First-principles data

- Zr2N2Te (No. 71): hybrid DFT (HSE06) computed energy band gap 1.08 eV
- FrAuNpSe3 (No. 63): hybrid DFT (HSE06) computed energy band gap 1.37 eV
- Cd3ZnBr8 (R-3m): hybrid DFT (HSE06) computed energy band gap 4.10 eV
- Hf3Cr2Mn7 (R-3m): DFT (r2SCAN) computed energy band gap 0.00 eV